DFT results

Task: estimate the PBE0-D3(BJ) on r2SCAN+rVV10 geometries result for the reaction Si-O + H2O → Si-OH + H-O of one molecule with one Si-O bond in amorphous SiOCN with 11% H (modelled as Si40O40N18C10H14) (at one 1.68 Å bond picked for a low transition state, with the attacked Si bonded to 2 O and 2 C, and the leaving O to 2 Si at an angle of 133° to the bond) (remark: not checked against measurements; the glass is a bond-switching model).
Answer: insertion energy of the intact molecule from the gas phase to a site beside the bond in the empty glass -0.23 eV

Q: What does r2SCAN+rVV10 give for the reaction Si-C + CH3OH → Si-OCH3 + H-C of one molecule with one Si-C bond in hydrogenated amorphous SiCN with 39 atomic percent hydrogen (simulated as Si36N22C28H54) (for one representative 1.9 Å Si–C bond, attacked Si coordinated by 1 N and 3 C, leaving C by 1 H and 3 Si, at 104°, 110° and 121° to the breaking bond) (remark: not checked against measurements; the glass is a bond-switching model)?
A: The insertion energy of the intact molecule from the gas phase to a site beside the bond in the empty glass is -0.54 eV.

Task: estimate the r2SCAN+rVV10 result for the reaction Si-OH + HCl → Si-Cl + H2O of one molecule with one Si-OH bond in amorphous SiO2 with one OH group to six Si (modelled as Si36O75H6) (at one 1.62 Å bond picked for a low product, with the attacked Si bonded to 4 O, and the leaving O to 1 H and 1 Si at an angle of 124° to the bond) (remark: not checked against measurements; the glass is a bond-switching model).
Answer: insertion energy of the intact molecule from the gas phase to a site beside the bond in the empty glass -0.28 eV

Q: What does r2SCAN on r2SCAN+rVV10 geometries give for the reaction Si-H + HCl → Si-Cl + H2 of one molecule with one Si-H bond in hydrogenated amorphous silicon carbide (a-SiC:H, 42 at.% H, Si40C44H60 cell) (one 1.48 Å bond taken as typical, bond lengths at the attacked Si: 1.48 Å to H and 1.85, 1.87, 1.89 Å to C, outgoing H attached to 1 Si) (remark: not checked against measurements; the glass is a bond-switching model)?
A: The insertion energy of the intact molecule from the gas phase to a site beside the bond in the empty glass is 0.34 eV.

Task: estimate the PBE0-D3(BJ) on r2SCAN+rVV10 geometries result for the reaction P-O + H2O → P-OH + H-O of one molecule with one P-O bond in borophosphosilicate glass with three B and two P to 14 Si (modelled as Si28B6P4O75) (at one 1.58 Å bond picked for a low transition state, with the attacked P bonded to 4 O, and the leaving O to 1 P and 1 Si at an angle of 131° to the bond) (remark: not checked against measurements; the glass is a bond-switching model; other bonds change too).
Answer: insertion energy of the intact molecule from the gas phase to a site beside the bond in the empty glass -0.56 eV

Task: estimate the rev-vdW-DF2 on r2SCAN+rVV10 geometries result for the reaction Si-C + HF → Si-F + H-C of one molecule with one Si-C bond in amorphous silicon oxycarbide with 9% C and no H (modelled as Si42C10O64) (at one 1.89 Å bond picked as typical, with the attacked Si bonded to 2 O and 2 C, and the leaving C to 4 Si at angles of 82°, 112° and 120° to the bond) (remark: not checked against measurements; the glass is a bond-switching model).
Answer: insertion energy of the intact molecule from the gas phase to a site beside the bond in the empty glass -0.28 eV

Q: What does PBE0-D3(BJ) on r2SCAN+rVV10 geometries give for the reaction Si-C + H2O → Si-OH + H-C of one molecule with one Si-C bond in amorphous SiBCN with 8% H (modelled as Si28B24N54C8H10) (at one 2.01 Å bond picked as typical, with the attacked Si bonded to 2 N and 2 C, and the leaving C to 4 Si at angles of 91°, 115° and 117° to the bond) (remark: not checked against measurements; the glass is a bond-switching model; this glass's gap and easiest reactions may be those of defects)?
A: The insertion energy of the intact molecule from the gas phase to a site beside the bond in the empty glass is 3.73 eV.

Task: estimate the r2SCAN+rVV10 result for the reaction Si-O + H2 → Si-H + H-O of one molecule with one Si-O bond in amorphous Si2N2O (at one 1.6 Å bond picked as typical, with the attacked Si bonded to 3 O and 1 N, and the leaving O to 2 Si at an angle of 145° to the bond) (remark: not checked against measurements; a learned potential made the glass).
Answer: insertion energy of the intact molecule from the gas phase to a site beside the bond in the empty glass -0.07 eV

Q: What does rev-vdW-DF2 on r2SCAN+rVV10 geometries give for the reaction Si-N + H2 → Si-H + H-N of one molecule with one Si-N bond in Si44N62H26 supercell representing amorphous SiN:H with 20 at% H (one bond chosen for a low-lying TS, d(Si–N) = 1.88 Å, ∠Si–N–Si = 119° and 129° from this bond, 4 N on the attacked Si, 3 Si on the leaving N) (remark: not checked against measurements; the glass is a bond-switching model; counted from a lower form of the glass)?
A: The insertion energy of the intact molecule from the gas phase to a site beside the bond in the empty glass is 0.32 eV.

Task: estimate the r2SCAN on r2SCAN+rVV10 geometries result for the reaction Si-O + NH3 → Si-NH2 + H-O of one molecule with one Si-O bond in porous organosilica glass (SiCOH) with Me/Si = 2/3 (simulation cell: Si27C18O45H54) (representative scissile bond of 1.63 Å, attacked Si center 4-fold coordinated by O, departing O 2-fold by Si with a bond angle of 137°) (remark: not checked against measurements; the glass is a bond-switching model).
Answer: insertion energy of the intact molecule from the gas phase to a site beside the bond in the empty glass 0.37 eV

Q: What does rev-vdW-DF2 on r2SCAN+rVV10 geometries give for the reaction Si-O + HF → Si-F + H-O of one molecule with one Si-O bond in SiO2 (amorphous) (representative scissile bond of 1.63 Å, attacked Si center 4-fold coordinated by O, departing O 2-fold by Si with a bond angle of 126°) (remark: not checked against measurements; a learned potential made the glass)?
A: The insertion energy of the intact molecule from the gas phase to a site beside the bond in the empty glass is -0.38 eV.

Task: estimate the r2SCAN+rVV10 result for the reaction Si-Si + HF → Si-F + H-Si of one molecule with one Si-Si bond in amorphous SiO_x network with stoichiometry x = 1.75 (represented by Si40O70) (at one 2.37 Å Si–Si bond selected for a low-lying TS, attacked centre linked to 3 O and 1 Si, leaving centre to 3 O and 1 Si with its back bonds at 107°, 110° and 112° to that bond) (remark: not checked against measurements; the glass is a bond-switching model).
Answer: insertion energy of the intact molecule from the gas phase to a site beside the bond in the empty glass -0.53 eV